Computed values

At the HSE12s level, Co3Ni5Cu2 (P3m1, No. 156) shows a density of states within about 0.4 eV of the Fermi energy of 0.344 states/eV per atom and a largest single-site spin moment (m_max) of 2.269 Bohr magnetons.

At the HSE12s level, the (100) surface of Cs2MoOCl5 (I4mm) (14.3 Å film) shows a theoretical Eg of 3.02 eV.

At the HSE level, the (101) facet of Ti3Sb (I4/mcm, No. 140) (slab thickness = 11.6 Å) shows a density of states within about 0.2 eV of the Fermi energy of 0.501 states/eV per atom.

According to GGA-PBEsol, the (110) facet of MgHf3N (Cmcm, No. 63) (slab thickness = 9.4 Å) has a density of states within about 0.2 eV of the Fermi energy of 0.986 states/eV per atom.